Calculated properties

crystal & space group & method & average volume per atom [A^3/atom] \\
\hline
Nb4BPS2 & P-3m1 & SevenNet-l3i5 (machine-learned potential) & 15.3 \\